Simulation summary

According to HISS, a nitrogen self-interstitial in wurtzite gallium nitride (net spin 1 μB at charge 0 and 0 μB at charge -1) (remark: such barriers missed their lab check, and real ones can be far lower) has a classical electron-capture energy barrier from the crossing of the configuration-coordinate curves, initial charge 0 of 0.02 eV, a Marcus electron-capture barrier, q = 0 of 0.02 eV, a classical activation energy for hole capture at charge -1, from the CC diagram of 1.78 eV and a Marcus barrier for hole capture in charge state -1 of 1.60 eV.

According to HISS, a zirconium-on-hafnium substitution complexed with a hydrogen interstitial in monoclinic hafnium oxide (net spin 1 μB at charge 0 and 0 μB at charge -1, in a metastable form at charge 0) (remark: one charge is never the lowest (negative U); one vibration describes it poorly; the host also self-traps holes; such barriers missed their lab check, and real ones can be far lower) has a classical activation energy for hole capture at charge -1, from the CC diagram of 0.50 eV and a Marcus barrier for hole capture in charge state -1 of 0.18 eV.

According to DD-r2SCAN, a hydrogen interstitial complexed with an oxygen interstitial in beta-silicon nitride [P6₃/m, #176] (net spin 1 μB at charge 0 and 0 μB at charge -1, in a metastable form at charge -1) (remark: one charge is never the lowest (negative U); from an extrapolated curve; such barriers missed their lab check, and real ones can be far lower) has a classical activation energy for hole capture at charge -1, from the CC diagram of 0.19 eV.

According to r2SCAN, F on C's site in 4H-SiC [P63mc] (on the quasi-cubic site of C, net spin 0 μB at charge +3 and 1 μB at charge +2, in a metastable form at charge +3) (remark: one charge is never the lowest (negative U); such barriers missed their lab check, and real ones can be far lower) has a classical activation energy for hole capture at charge +2, from the CC diagram of 0.00 eV and a Marcus barrier for hole capture in charge state +2 of 0.02 eV.

At the HISS level, a bromine-on-oxygen substitution in low quartz (silica) (net spin 0 μB at charge +1 and 1 μB at charge 0) (remark: one vibration describes it poorly; from an extrapolated curve; such barriers missed their lab check, and real ones can be far lower) shows a classical electron-capture energy barrier from the crossing of the configuration-coordinate curves, initial charge +1 of 0.27 eV, a Marcus electron-capture barrier, q = +1 of 0.08 eV and a Marcus barrier for hole capture in charge state 0 of 0.40 eV.

At the DD-r2SCAN level, C on Si's site next to Zn on Si's site in diamond cubic Si [Fd-3m] (net spin 1 μB at charge -1 and 0 μB at charge -2) (remark: the carrier changes its orbital on the way; from an extrapolated curve; such barriers missed their lab check, and real ones can be far lower) shows a classical activation energy for hole capture at charge -2, from the CC diagram of 0.70 eV.